{"compound": "theta-Al2O3", "system": "Al vacancy defect (Vac_Al), on Al bonded to 4 O at 1.77 Å on average, magnetization 3 μB per cell at charge 0 and 2 μB per cell at charge -1", "method": "HISS", "remark": "the spin is unsure; this method missed its lab check", "(−1/0) defect level above the top of the valence band [eV]": 1.65, "(−1/0) defect level below the bottom of the conduction band [eV]": 6.19}
{"compound": "monoclinic ZrO2", "space_group": "P21/c", "system": "substitutional Tc on the Zr site (Tc_Zr), total magnetic moment 0 μB for q = +3 and 1 μB for q = +2", "method": "HISS", "remark": "the host itself traps this carrier about as well; this method missed its lab check", "(+2/+3) defect level above the top of the valence band [eV]": 0.75, "(+2/+3) defect level below the bottom of the conduction band [eV]": 5.39}
{"compound": "α-quartz SiO2", "space_group": "P3221", "system": "Al on Si's site next to C on Si's site, net spin 1 μB at charge 0 and 0 μB at charge -1", "method": "DD-r²SCAN", "(−1/0) defect level above the top of the valence band [eV]": 3.93, "(−1/0) defect level below the bottom of the conduction band [eV]": 6.65}
{"compound": "Ta3N5", "space_group": "Cmcm", "system": "interstitial K", "method": "DD-RSH-CAM + a hydrogenic model with r²SCAN's band mass", "remark": "a lower state may be missing; this method missed its lab check", "(0/+1) defect level above the top of the valence band [eV]": 2.31, "(0/+1) defect level below the bottom of the conduction band [eV]": 0.00}
{"compound": "MgO", "space_group": "Fm-3m", "system": "Ga on Mg's site next to Ti on Mg's site, in its lowest form at each charge", "method": "DD-r²SCAN", "remark": "the pair may not be bound; not checked against measurements", "(+1/+2) defect level above the top of the valence band [eV]": 5.53, "pressure coefficient of the (+2/+1) charge transition level with respect to the valence band edge [meV/GPa]": 2, "pressure coefficient of EC − ε(+2/+1) [meV/GPa]": 62}
{"compound": "monoclinic InGaZnO4", "space_group": "P2/m", "system": "Ga-on-Zn antisite defect adjacent to an In vacancy defect (Ga_Zn–Vac_In), cation-ordered structure, In site coordinated by 6 O, average distance 2.19 Å, total magnetic moment 1 μB for q = -1 and 0 μB for q = -2", "method": "HSE06", "(−2/−1) defect level above the top of the valence band [eV]": 1.28, "(−2/−1) defect level below the bottom of the conduction band [eV]": 1.74}
{"compound": "an adatom of Ta on free-standing monolayer 2H-WS2", "method": "rev-vdW-DF2", "remark": "such values missed their lab check", "(+1/+2) defect level above the top of the valence band [eV]": -1.13, "(+1/+2) defect level below the bottom of the conduction band [eV]": 3.00, "ε(+2/+1) vs. vacuum [eV]": -7.06}
{"compound": "cubic In3AlAs4", "space_group": "P-43m", "system": "Ar interstitial defect (Ar_i), ordered phase of the alloy", "method": "G0W0 from r²SCAN + r²SCAN+rVV10 relaxation energies", "remark": "the carriers may be the host's own; a charge may not be stable; a lower state may be missing; spin-orbit coupling matters here, and is left out; not converged with the cell's size; not checked against measurements", "(0/+2) defect level above the top of the valence band [eV]": 0.19}
{"compound": "zincblende AlP", "system": "substitutional Rh on the Al site (Rh_Al)", "method": "DD-RSH-CAM", "remark": "less sure for a partly filled d or f shell", "(0/+1) defect level above the top of the valence band [eV]": 0.82, "(0/+1) defect level below the bottom of the conduction band [eV]": 1.67, "(−1/0) defect level above the top of the valence band [eV]": 1.46, "(−1/0) defect level below the bottom of the conduction band [eV]": 1.03}
{"compound": "wurtzite AlN", "system": "substitutional Os on the Al site (Os_Al), total magnetic moment 1 μB for q = 0 and 2 μB for q = -1", "method": "HSE06", "(−1/0) defect level above the top of the valence band [eV]": 3.84, "(−1/0) defect level below the bottom of the conduction band [eV]": 1.75}
{"compound": "beta-Si3N4", "space_group": "P63/m", "system": "substitutional Al on the Si site adjacent to substitutional C on the Si site (Al_Si–C_Si), total magnetic moment 0 μB for q = -1 and 1 μB for q = -2", "method": "HISS", "remark": "the pair isn't bound at some charges; this method missed its lab check", "(−2/−1) defect level above the top of the valence band [eV]": 4.96, "(−2/−1) defect level below the bottom of the conduction band [eV]": 1.66}
{"compound": "diamond cubic Si", "system": "substitutional Tc dopant (Tc_Si), total magnetic moment 2 μB for q = +1 and 1 μB for q = 0", "method": "DD-r²SCAN", "(0/+1) defect level above the top of the valence band [eV]": 0.05, "(0/+1) defect level below the bottom of the conduction band [eV]": 1.10, "experimental value": "Si (Fd-3m): defect level below the conduction band 0.35 eV (for Tc, donor)"}